{"compound": "Mo(110) (bare) against a-Si3N4 terminated by NH2 at 4.3 per nm² and NH at 4.3 per nm²", "system": "initial uptake of MoCl5 after the inhibitor tris(dimethylamino)(methyl)silane (100 Pa; a full layer wherever it stays), precursor supplied at 10 Pa", "method": "transition-state theory on rev-vdW-DF2//r²SCAN+rVV10 (no better than guessing on published processes)", "remark": "this method missed its lab check on sticking probabilities; first steps on ideal surfaces, not a film's selectivity; one patch of a glass that a learned potential made; the slab has a lower form; this approach missed its lab check on selectivity; uptake on Mo(110) may be too high; uptake on Si3N4 may be too high", "log10 of the uptake rate ratio of Mo(110) to Si3N4 at 250 °C": 0.0}